Relaxed structures from a DFT study of Cd on Al's site at the P core of the 30° Shockley partial in AlP (F-43m)

They can include metastable forms and reference structures, such as a clean host or a free molecule. Learned potentials proposed many of the starting structures, and made any amorphous part.

The defect in the dipole's cell (Al287CdP288, charge -3), relaxed in r2SCAN:
576
Lattice="20.7067 -18.9869 0.9243 19.6401 18.9869 -0.847 0 0 15.4947" pbc="T T T"
P 12.063 9.071 -0.367
Al 27.749 9.879 -0.301
P 16.602 5.918 -0.205
P 23.327 5.916 -0.172
Al 18.84 6.701 -0.171
Al 25.556 6.705 -0.224
P 18.817 9.071 -0.182
P 25.525 9.069 -0.226
Al 14.314 9.855 -0.249
Al 21.055 9.86 -0.175
P 14.341 12.234 -0.223
Al 23.291 13.019 -0.164
Al 23.394 3.548 -0.118
P 21.054 12.225 -0.137
Al 16.591 13.023 -0.147
P 16.646 15.395 -0.057
P 23.305 15.375 -0.087
Al 21.302 0.389 0.021
Al 18.897 16.202 -0.032
Al 12.548 -2.811 0.233
Al 25.945 -2.76 0.214
P 28.294 -6.704 0.368
Al 10.374 -6.097 0.43
P 10.407 -3.79 0.423
P 30.559 -3.473 0.36
Al 30.54 -5.87 0.456
P 8.106 -6.762 0.58
Al 5.892 -2.796 0.679
Al 32.83 -2.724 0.795
P 5.912 -0.47 0.809
Al 3.801 0.395 0.94
P 39.753 -0.409 1.042
Al 37.554 0.395 1.098
P 32.998 -0.368 1.182
P 4.099 2.768 1.185
Al 6.397 3.527 1.287
P 6.417 5.924 1.33
Al 33.312 3.613 1.424
P 9.336 -0.648 1.512
P 33.353 5.973 1.466
Al 8.683 6.673 1.497
Al 10.941 9.894 1.548
P 11.032 2.7 1.606
P 31.083 2.919 1.573
P 13.219 5.913 1.641
Al 28.886 6.76 1.6
P 28.875 9.111 1.617
Al 13.259 3.53 1.709
P 26.675 5.924 1.707
Al 15.461 6.699 1.719
P 15.451 9.076 1.699
Al 24.413 9.869 1.72
P 29.002 -0.42 1.848
P 17.807 2.762 1.814
P 24.513 2.757 1.825
Al 20.036 3.548 1.829
Al 26.733 3.554 1.761
P 19.973 5.918 1.773
Al 22.206 6.707 1.765
P 22.179 9.074 1.758
Al 17.695 9.862 1.754
P 17.708 12.235 1.791
P 24.411 12.232 1.754
Al 19.951 13.03 1.81
Al 11.395 0.34 1.885
Al 24.648 0.389 1.936
P 19.993 15.4 1.894
Al 22.238 16.209 1.875
P 15.76 -0.402 1.973
P 22.428 -0.405 1.97
Al 17.961 0.394 1.955
P 18.076 -16.215 2.135
Al 20.316 -15.417 2.104
P 20.331 -3.559 2.101
Al 15.857 -2.77 2.106
Al 22.563 -2.772 2.104
P 20.387 -13.041 2.173
Al 22.634 -12.256 2.186
Al 15.94 -12.237 2.23
P 22.654 -9.878 2.204
Al 18.175 -9.084 2.206
P 18.154 -6.715 2.187
P 24.891 -6.72 2.215
Al 13.683 -5.946 2.245
Al 20.386 -5.929 2.17
P 13.653 -3.583 2.183
P 27.094 -3.558 2.189
Al 29.334 -2.734 2.227
Al 31.059 0.644 2.173
P 15.944 -9.87 2.253
Al 24.901 -9.096 2.25
Al 27.137 -5.93 2.282
Al 9.261 -2.892 2.282
P 29.409 -9.913 2.376
Al 11.483 -9.136 2.366
P 11.482 -6.796 2.377
P 31.667 -6.698 2.422
Al 6.999 -5.936 2.531
Al 33.927 -5.94 2.629
P 7.007 -3.583 2.594
P 33.978 -3.566 2.716
Al 36.249 -2.784 2.813
Cd 7.316 0.349 2.84
P 2.695 -0.403 2.873
Al 0.507 0.401 2.925
P 36.448 -0.417 3.019
Al 34.234 0.36 3.112
P 7.575 2.855 3.224
P 34.385 2.752 3.325
Al 32.24 6.758 3.422
Al 9.839 3.489 3.489
Al 30.032 3.684 3.545
P 9.844 5.894 3.458
P 29.995 6.032 3.534
P 12.077 9.097 3.507
Al 12.075 6.708 3.557
Al 25.557 6.717 3.647
P 25.53 9.082 3.647
Al 14.324 9.875 3.626
Al 27.755 9.894 3.565
P 14.425 2.759 3.682
P 27.855 2.76 3.688
Al 16.657 3.546 3.733
P 16.603 5.919 3.671
P 23.329 5.919 3.701
Al 18.842 6.703 3.704
P 18.822 9.074 3.692
Al 21.06 9.866 3.699
P 21.066 12.233 3.735
P 14.343 12.252 3.654
Al 16.594 13.033 3.731
Al 23.304 13.035 3.705
Al 27.966 0.373 3.82
P 21.164 2.758 3.777
Al 23.388 3.55 3.754
P 16.645 15.404 3.826
P 23.339 15.394 3.781
Al 18.899 16.208 3.848
P 12.401 -0.416 3.918
P 19.076 -0.4 3.909
P 25.744 -0.405 3.9
Al 14.595 0.389 3.877
Al 21.293 0.389 3.891
P 21.422 -16.209 4.03
Al 23.687 -15.425 4.045
Al 19.194 -2.768 4.026
Al 16.968 -15.426 4.086
P 23.752 -13.042 4.12
Al 19.275 -12.254 4.117
P 19.292 -9.879 4.139
Al 21.531 -9.092 4.138
P 21.516 -6.719 4.114
Al 17.025 -5.924 4.122
Al 23.756 -5.933 4.139
P 16.972 -3.557 4.057
P 23.702 -3.563 4.061
Al 12.504 -2.78 4.1
Al 25.94 -2.766 4.095
P 17.04 -13.048 4.151
Al 26.013 -12.27 4.19
P 26.035 -9.881 4.197
Al 14.823 -9.08 4.198
P 14.801 -6.716 4.186
P 28.298 -6.701 4.241
P 30.57 -3.463 4.229
P 12.599 -9.874 4.3
Al 28.288 -9.095 4.293
Al 10.345 -5.965 4.295
Al 30.544 -5.865 4.328
P 10.32 -3.621 4.265
P 8.11 -6.741 4.442
Al 5.931 -2.746 4.589
Al 32.862 -2.754 4.659
P 5.942 -0.424 4.84
Al 3.814 0.401 4.831
Al 31.119 0.645 4.765
P 39.741 -0.403 4.935
Al 37.53 0.393 4.991
P 4.102 2.779 5.048
P 33.18 -0.432 5.078
Al 6.4 3.545 5.128
P 6.421 5.936 5.221
Al 33.334 3.619 5.285
P 33.362 5.978 5.334
Al 8.689 6.68 5.365
Al 10.943 9.897 5.423
P 11.026 2.721 5.482
P 31.125 2.9 5.458
P 13.22 5.918 5.518
Al 28.883 6.782 5.483
P 28.87 9.135 5.495
Al 13.252 3.534 5.592
Al 26.725 3.563 5.611
P 19.972 5.916 5.648
P 26.674 5.935 5.577
Al 15.462 6.702 5.595
Al 22.205 6.706 5.639
P 15.454 9.079 5.572
P 22.178 9.074 5.632
Al 17.698 9.865 5.627
Al 24.412 9.869 5.595
P 24.407 12.23 5.628
P 9.12 -0.537 5.662
P 17.801 2.761 5.691
P 24.507 2.761 5.694
Al 20.032 3.546 5.705
P 17.717 12.237 5.663
Al 19.961 13.034 5.681
Al 22.259 16.218 5.74
P 15.709 -0.395 5.848
P 22.408 -0.407 5.842
P 29.18 -0.357 5.754
Al 11.21 0.351 5.835
Al 17.927 0.392 5.826
Al 24.62 0.391 5.815
P 20.012 15.404 5.765
P 18.071 -16.217 6.009
Al 20.313 -15.42 5.975
P 20.388 -13.043 6.046
Al 20.385 -5.929 6.043
P 20.327 -3.561 5.973
Al 15.827 -2.762 5.981
Al 22.557 -2.774 5.978
Al 22.636 -12.256 6.058
Al 15.946 -12.232 6.1
P 15.947 -9.866 6.124
P 22.659 -9.877 6.078
Al 18.177 -9.082 6.079
Al 24.906 -9.09 6.122
P 18.154 -6.714 6.058
P 24.901 -6.712 6.088
Al 13.665 -5.919 6.121
P 13.614 -3.556 6.058
P 27.12 -3.538 6.06
Al 29.364 -2.698 6.101
Al 11.465 -9.073 6.238
P 11.443 -6.712 6.248
Al 27.149 -5.916 6.155
Al 9.207 -2.762 6.215
P 29.411 -9.907 6.253
P 31.666 -6.695 6.298
Al 7 -5.957 6.403
Al 33.926 -5.937 6.513
P 7.01 -3.619 6.473
P 33.969 -3.564 6.613
Al 36.238 -2.777 6.697
Al 7.242 0.352 6.672
P 2.711 -0.395 6.765
Al 0.522 0.405 6.809
P 36.413 -0.406 6.925
Al 34.199 0.412 7.042
P 7.521 2.726 7.077
P 34.391 2.783 7.207
P 9.815 5.861 7.334
Al 32.236 6.757 7.282
Al 9.808 3.45 7.354
Al 30.008 3.639 7.393
P 30 5.998 7.394
Al 12.058 6.684 7.432
P 12.067 9.08 7.382
Al 27.755 9.904 7.446
P 16.602 5.919 7.546
Al 25.558 6.716 7.523
P 25.531 9.083 7.522
Al 14.319 9.861 7.5
P 14.346 12.239 7.526
Al 27.984 0.418 7.636
P 14.418 2.758 7.56
P 27.824 2.782 7.551
Al 16.652 3.544 7.611
Al 23.392 3.551 7.629
P 23.329 5.92 7.576
Al 18.84 6.704 7.579
P 18.823 9.077 7.567
Al 21.063 9.871 7.573
P 21.074 12.241 7.61
Al 16.597 13.027 7.602
Al 23.314 13.044 7.58
P 25.767 -0.397 7.745
P 21.166 2.758 7.652
P 16.655 15.398 7.692
P 23.354 15.412 7.659
Al 18.909 16.204 7.716
P 12.344 -0.4 7.828
P 19.067 -0.401 7.772
Al 14.554 0.388 7.773
Al 21.285 0.389 7.764
P 21.425 -16.205 7.901
Al 23.689 -15.421 7.906
P 16.964 -3.558 7.92
P 23.708 -3.559 7.93
Al 19.187 -2.769 7.894
Al 16.978 -15.419 7.964
P 17.044 -13.043 8.024
P 23.752 -13.04 7.996
Al 19.279 -12.253 7.99
P 19.296 -9.878 8.011
Al 21.534 -9.092 8.011
P 14.795 -6.715 8.047
P 21.519 -6.718 7.984
Al 17.021 -5.925 7.99
Al 23.759 -5.931 8.01
Al 12.475 -2.76 7.994
Al 25.948 -2.76 7.96
Al 26.007 -12.254 8.063
P 26.032 -9.871 8.074
Al 14.82 -9.08 8.065
P 28.295 -6.702 8.116
P 30.559 -3.473 8.108
P 12.591 -9.868 8.151
Al 28.287 -9.094 8.167
Al 10.32 -5.899 8.198
Al 30.541 -5.87 8.205
P 10.267 -3.539 8.202
P 8.106 -6.733 8.328
Al 5.961 -2.767 8.441
Al 32.829 -2.725 8.543
P 6.112 -0.401 8.623
Al 3.905 0.397 8.683
P 39.761 -0.409 8.807
P 32.993 -0.369 8.928
Al 37.56 0.396 8.854
P 4.097 2.775 8.92
Al 6.377 3.539 8.99
P 6.419 5.927 9.08
Al 33.312 3.612 9.165
P 33.354 5.973 9.199
Al 8.684 6.674 9.242
P 31.083 2.92 9.318
Al 28.889 6.767 9.344
Al 10.94 9.891 9.298
P 10.997 2.698 9.356
P 13.208 5.902 9.393
P 15.449 9.072 9.448
P 28.875 9.12 9.36
Al 13.236 3.515 9.466
Al 26.734 3.557 9.505
P 19.971 5.917 9.521
P 26.678 5.929 9.452
Al 15.452 6.693 9.469
Al 22.204 6.708 9.512
P 22.179 9.076 9.506
Al 17.694 9.862 9.501
Al 24.413 9.872 9.468
P 17.714 12.236 9.538
P 24.41 12.236 9.506
P 29 -0.421 9.594
P 17.801 2.76 9.564
P 24.515 2.759 9.57
Al 20.031 3.546 9.577
Al 19.959 13.034 9.555
P 20.012 15.405 9.641
Al 22.261 16.216 9.618
P 15.724 -0.402 9.71
P 22.43 -0.406 9.704
Al 17.935 0.39 9.692
Al 24.649 0.39 9.677
Al 20.321 -15.418 9.85
P 20.331 -3.561 9.838
Al 15.831 -2.768 9.849
Al 22.562 -2.772 9.846
Al 11.191 0.34 9.784
P 18.081 -16.215 9.883
P 20.389 -13.043 9.921
Al 22.635 -12.257 9.933
Al 18.176 -9.085 9.948
P 18.155 -6.716 9.923
Al 20.387 -5.93 9.912
P 13.619 -3.568 9.922
P 27.095 -3.558 9.936
Al 31.056 0.646 9.918
Al 15.941 -12.237 9.971
P 15.946 -9.871 9.989
P 22.655 -9.879 9.953
Al 24.901 -9.094 10
P 24.892 -6.718 9.964
Al 13.67 -5.929 9.989
Al 27.138 -5.93 10.03
Al 29.334 -2.734 9.974
P 29.409 -9.913 10.127
Al 11.468 -9.085 10.098
P 11.449 -6.728 10.104
P 31.667 -6.7 10.172
Al 9.226 -2.755 10.237
Al 7.002 -5.948 10.285
Al 33.927 -5.941 10.377
P 7.013 -3.599 10.361
P 33.977 -3.568 10.463
Al 36.248 -2.785 10.559
P 2.762 -0.395 10.613
Al 7.223 0.384 10.587
Al 0.549 0.398 10.671
P 9.307 -0.513 10.801
P 36.438 -0.417 10.764
Al 34.226 0.361 10.857
P 7.491 2.753 10.943
P 34.385 2.753 11.068
Al 32.24 6.75 11.15
Al 9.79 3.434 11.231
P 9.809 5.849 11.211
Al 30.032 3.682 11.29
P 29.994 6.03 11.276
Al 12.051 6.674 11.307
P 12.064 9.072 11.257
Al 27.757 9.88 11.315
P 14.418 2.741 11.432
P 27.854 2.759 11.433
P 16.598 5.913 11.419
P 23.329 5.918 11.447
Al 25.557 6.714 11.393
P 18.819 9.072 11.44
P 25.529 9.077 11.394
Al 14.313 9.86 11.373
Al 21.059 9.866 11.446
P 14.337 12.241 11.4
P 21.167 2.757 11.521
Al 16.65 3.54 11.483
Al 23.39 3.549 11.499
Al 18.837 6.701 11.452
P 21.067 12.236 11.484
Al 16.589 13.027 11.476
Al 23.306 13.036 11.458
P 23.342 15.404 11.54
P 19.091 -0.403 11.63
P 25.742 -0.406 11.644
Al 21.303 0.388 11.625
Al 27.963 0.372 11.565
P 16.642 15.4 11.569
Al 18.896 16.205 11.588
P 12.437 -0.431 11.72
Al 14.623 0.372 11.66
P 21.429 -16.211 11.778
Al 16.968 -15.425 11.832
Al 23.689 -15.427 11.79
P 16.978 -3.564 11.783
P 23.7 -3.562 11.805
Al 19.198 -2.771 11.762
Al 25.939 -2.766 11.841
P 17.038 -13.047 11.895
P 23.752 -13.046 11.869
Al 19.273 -12.254 11.863
Al 26.009 -12.27 11.937
P 19.29 -9.879 11.884
P 26.033 -9.882 11.946
Al 14.826 -9.088 11.933
Al 21.529 -9.092 11.885
P 14.807 -6.726 11.912
P 21.514 -6.719 11.858
Al 17.029 -5.93 11.858
Al 23.753 -5.932 11.885
Al 12.517 -2.79 11.879
P 12.602 -9.884 12.008
Al 28.287 -9.097 12.043
P 28.297 -6.703 11.99
P 30.568 -3.464 11.977
Al 10.353 -5.991 12.086
Al 30.543 -5.867 12.076
P 10.334 -3.652 12.115
P 8.113 -6.757 12.196
Al 5.943 -2.773 12.324
Al 32.861 -2.754 12.405
P 6.063 -0.403 12.491
Al 31.115 0.645 12.511
Al 3.869 0.394 12.586
P 39.736 -0.404 12.657
Al 37.526 0.395 12.727
P 33.175 -0.431 12.825
P 4.091 2.772 12.806
Al 6.372 3.532 12.885
Al 33.333 3.618 13.028
P 6.417 5.92 12.962
P 33.36 5.976 13.071
Al 8.682 6.669 13.118
P 10.977 2.651 13.228
P 31.124 2.9 13.205
Al 28.882 6.766 13.23
P 28.872 9.115 13.242
Al 10.938 9.889 13.17
Al 13.227 3.487 13.336
P 13.198 5.88 13.265
P 26.671 5.926 13.323
Al 15.444 6.682 13.341
P 15.442 9.062 13.319
Al 24.408 9.857 13.341
P 17.813 2.761 13.433
P 24.506 2.758 13.44
Al 20.04 3.548 13.45
Al 26.725 3.556 13.357
P 19.973 5.916 13.393
Al 22.206 6.703 13.384
P 22.174 9.069 13.379
Al 17.688 9.854 13.374
P 17.707 12.228 13.409
P 24.399 12.216 13.38
Al 19.95 13.026 13.428
P 29.175 -0.357 13.501
P 19.993 15.396 13.509
Al 22.235 16.211 13.493
P 15.807 -0.413 13.574
P 22.409 -0.408 13.585
Al 11.185 0.284 13.622
Al 17.994 0.394 13.563
Al 24.62 0.389 13.561
Al 20.315 -15.419 13.723
P 20.328 -3.561 13.715
Al 15.866 -2.779 13.722
Al 22.558 -2.774 13.723
P 18.071 -16.216 13.755
P 20.385 -13.042 13.793
Al 22.633 -12.257 13.806
Al 15.944 -12.234 13.845
P 22.655 -9.878 13.825
Al 18.175 -9.084 13.824
P 18.153 -6.716 13.801
P 24.898 -6.711 13.835
Al 20.384 -5.93 13.787
P 13.665 -3.599 13.793
P 27.117 -3.538 13.807
Al 29.362 -2.699 13.848
P 15.945 -9.869 13.866
Al 24.902 -9.09 13.87
Al 13.693 -5.958 13.862
Al 27.146 -5.916 13.902
P 29.407 -9.918 14.001
Al 11.486 -9.15 13.969
P 11.493 -6.815 13.97
P 31.664 -6.701 14.045
Al 9.228 -2.933 14.102
Al 6.994 -5.991 14.15
P 6.989 -3.65 14.226
Al 33.923 -5.942 14.258
P 33.966 -3.567 14.358
Al 36.235 -2.778 14.44
P 2.688 -0.4 14.474
Al 0.504 0.404 14.527
Al 7.102 0.356 14.502
P 9.228 -0.635 14.749
P 36.41 -0.406 14.664
Al 34.196 0.414 14.786
P 7.498 2.716 14.828
P 34.387 2.787 14.954
Al 32.241 6.733 15.033
Al 9.802 3.427 15.112
Al 30.006 3.632 15.142
P 9.809 5.842 15.083
P 30 5.99 15.144
Al 12.052 6.673 15.178
P 14.434 2.75 15.299
P 27.822 2.778 15.299
Al 27.981 0.415 15.385
P 21.17 2.757 15.399
Al 16.662 3.547 15.351
P 12.539 -0.446 15.489
P 19.091 -0.402 15.528
P 25.763 -0.398 15.495
Al 14.691 0.386 15.483
Al 19.202 -2.77 15.644
P 21.422 -16.208 15.651
Al 16.976 -15.417 15.711
Al 23.687 -15.425 15.676
P 23.748 -13.043 15.742
Al 19.275 -12.251 15.738
P 21.515 -6.716 15.733
Al 17.031 -5.932 15.74
P 16.985 -3.565 15.672
P 23.705 -3.559 15.678
P 17.039 -13.04 15.773
Al 26.005 -12.262 15.812
P 19.291 -9.876 15.759
P 26.031 -9.877 15.817
Al 14.825 -9.095 15.815
Al 21.531 -9.09 15.759
P 14.81 -6.732 15.8
Al 23.756 -5.931 15.758
P 12.602 -9.9 15.903
Al 28.285 -9.096 15.914
